formula & symmetry & system & functional & remark & result & experimental value \\
\hline
Y2O2(O2) & C2/m & - & G0W0 with the Bethe-Salpeter equation (from r2SCAN) & estimated for the indirect exciton, with the direct one at 4.81 eV & calculated optical gap by G0W0 and the Bethe-Salpeter equation 4.68 eV & - \\
Ag2HgSe2 & C2/m & - & DD-RSH-CAM with spin-orbit coupling & - & calculated excess of the least direct gap over the band gap by DD-RSH-CAM 0.40 eV & - \\
Ca3Pd6Bi5 & Pmmn & (101) surface & DFT-r2SCAN & - & surface energy 0.67 J/m2 & - \\
Ni7Cu3 & R-3m & - & DFT-r2SCAN & - & volume 10.8 Å³/atom & - \\
HfTeSe & P2_1/m & - & r2SCAN+D4 & - & density 7.29 g/cm³; energy above competing phases 8 meV/atom & - \\
BiF3 & P321 & treated as non-magnetic & r2SCAN0 & - & formation energy -2.60 eV/atom & BiF3 (phase not stated): formation enthalpy -910.8 kJ/mol, or -2.36 eV/atom (298 K) \\
TaCo2B3 & Pnma & - & DFT-r2SCAN & - & shear modulus 193 GPa; Young's modulus 475 GPa & - \\
Rb2AgNbSe4 & Fddd & - & DD-r2SCANH with spin-orbit coupling & - & excess of the least direct gap over the band gap by DD-r2SCANH 0.03 eV & - \\
Mg3Ga2S6 & R-3m & - & DFT-HSE06 & - & calculated least direct gap 2.37 eV & - \\
L11 PdAg & R-3m & (01-12) surface, sites: 1 & RPA, on RPBE's structures & - & adsorption energy of H2O in the RPA -0.14 eV; adsorption energy of NH3 in the RPA -0.57 eV; adsorption energy of H2O less that of NH3 in the RPA 0.43 eV & - \\
MnGe2Se4 & P-1 & - & r2SCAN+rVV10 & - & volume 25.0 Å³/atom & - \\
Cs2Bi4Se7 & P21/m & (101) surface & DFT-r2SCAN & - & surface energy 0.24 J/m2 & - \\